Simulation summary

triclinic MnC12N4H8Se2Cl2 (P-1)
functional: r2SCAN+rVV10
H 1s orbital occupancy per atom: 0.7
barycentre of the filled part of the H 1s band referenced to the valence band edge E_v: -6.33 eV
Se 4p orbital occupancy per atom: 3.1
barycentre of the filled part of the Se 4p band referenced to the valence band edge E_v: -4.01 eV
Cl 3p orbital occupancy per atom: 5.6
barycentre of the filled part of the Cl 3p band referenced to the valence band edge E_v: -2.72 eV

rhombohedral La3Cu2Al7 (R-3m)
functional: r²SCAN
La 5d orbital occupancy per atom: 2.4
mean energy of the filled lanthanum 5d states measured from the Fermi level: -2.07 eV
La 4f orbital occupancy per atom: 0.2
mean energy of the filled lanthanum 4f states measured from the Fermi level: -1.44 eV
Cu 3d orbital occupancy per atom: 9.7
mean energy of the filled copper 3d states measured from the Fermi level: -3.58 eV

monoclinic C6H4BClF3NO2 (C2/c)
functional: r2SCAN+rVV10
O 2p orbital occupancy per atom: 4.9
barycentre of the filled part of the O 2p band referenced to the valence band edge E_v: -3.29 eV
N 2p orbital occupancy per atom: 3.6
barycentre of the filled part of the N 2p band referenced to the valence band edge E_v: -3.74 eV
Cl 3p orbital occupancy per atom: 5.1
barycentre of the filled part of the Cl 3p band referenced to the valence band edge E_v: -2.44 eV

orthorhombic Sr2ZnSi (Amm2)
functional: r²SCAN
Zn 3d orbital occupancy per atom: 10
mean energy of the filled zinc 3d states measured from the Fermi level: -7.18 eV
Si 3p orbital occupancy per atom: 4.2
mean energy of the filled silicon 3p states measured from the Fermi level: -1.53 eV

tetragonal Tl3Cu2Br2Cl5 (I4/mmm)
functional: r2SCAN+U+rVV10
Tl 6s orbital occupancy per atom: 1.9
mean energy of the filled thallium 6s states measured from the Fermi level: -3.30 eV
Tl 6p orbital occupancy per atom: 0.8
Cu 3d orbital occupancy per atom: 9.5
mean energy of the filled copper 3d states measured from the Fermi level: -3.31 eV
Br 4p orbital occupancy per atom: 5.4

monoclinic MnGa2I2Cl6 (C2/m)
functional: r2SCAN+U+rVV10
Mn 3d orbital occupancy per atom: 5.2
barycentre of the filled part of the Mn 3d band referenced to the valence band edge E_v: -3.34 eV
Ga 4s orbital occupancy per atom: 0.9
barycentre of the filled part of the Ga 4s band referenced to the valence band edge E_v: -8.02 eV
Ga 4p orbital occupancy per atom: 1.6
I 5p orbital occupancy per atom: 5.2

monoclinic K2(OH)Br (P2_1/m)
functional: r²SCAN
K 3p orbital occupancy per atom: 6.0
barycentre of the filled part of the K 3p band referenced to the valence band edge E_v: -11.82 eV
O 2p orbital occupancy per atom: 5.2
barycentre of the filled part of the O 2p band referenced to the valence band edge E_v: -0.97 eV
H 1s orbital occupancy per atom: 0.3
barycentre of the filled part of the H 1s band referenced to the valence band edge E_v: -3.85 eV

tetragonal Dy5Au2Sb (I4/mcm)
functional: r²SCAN
Sb 5p orbital occupancy per atom: 3.8
mean energy of the filled antimony 5p states measured from the Fermi level: -3.04 eV

trigonal Ca5Nb4O15 (P-3m1)
functional: r²SCAN
Nb 4d orbital occupancy per atom: 2.6
barycentre of the filled part of the Nb 4d band referenced to the valence band edge E_v: -3.79 eV
O 2p orbital occupancy per atom: 5.0
barycentre of the filled part of the O 2p band referenced to the valence band edge E_v: -2.23 eV

tetragonal VPt6Ag (P4/mmm)
functional: r²SCAN
V 3d orbital occupancy per atom: 3.7
mean energy of the filled vanadium 3d states measured from the Fermi level: -2.47 eV
Pt 5d orbital occupancy per atom: 8.9
mean energy of the filled platinum 5d states measured from the Fermi level: -3.51 eV
Ag 4d orbital occupancy per atom: 9.8
mean energy of the filled silver 4d states measured from the Fermi level: -4.39 eV

orthorhombic NiCu5Zn6 (Immm)
functional: r²SCAN
Ni 3d orbital occupancy per atom: 9.1
mean energy of the filled nickel 3d states measured from the Fermi level: -1.67 eV
Cu 3d orbital occupancy per atom: 9.8
mean energy of the filled copper 3d states measured from the Fermi level: -3.40 eV
Zn 3d orbital occupancy per atom: 10
mean energy of the filled zinc 3d states measured from the Fermi level: -7.66 eV

tetragonal Cu9GaAl2 (P4/mmm)
functional: r²SCAN
Al 3p orbital occupancy per atom: 2.7
mean energy of the filled aluminum 3p states measured from the Fermi level: -4.14 eV

tetragonal Y2FeGa8 (P4/mmm)
functional: r²SCAN
Ga 4p orbital occupancy per atom: 2.0
mean energy of the filled gallium 4p states measured from the Fermi level: -3.46 eV

triclinic Mn(H2PO4)2·4H2O (P-1)
functional: r2SCAN+U+rVV10
O 2p orbital occupancy per atom: 5.0
barycentre of the filled part of the O 2p band referenced to the valence band edge E_v: -4.68 eV

tetragonal SrRhPdP2 (I-4m2)
functional: r²SCAN
Rh 4d orbital occupancy per atom: 8.5
mean energy of the filled rhodium 4d states measured from the Fermi level: -2.72 eV
Pd 4d orbital occupancy per atom: 9.3
mean energy of the filled palladium 4d states measured from the Fermi level: -3.83 eV
P 3p orbital occupancy per atom: 3.8
mean energy of the filled phosphorus 3p states measured from the Fermi level: -4.57 eV

hexagonal SmCuPb (P6_3/mmc)
functional: r²SCAN
Sm 5d orbital occupancy per atom: 2.1
mean energy of the filled samarium 5d states measured from the Fermi level: -2.20 eV
Cu 3d orbital occupancy per atom: 9.7
mean energy of the filled copper 3d states measured from the Fermi level: -3.07 eV
Pb 6s orbital occupancy per atom: 1.5
mean energy of the filled lead 6s states measured from the Fermi level: -9.28 eV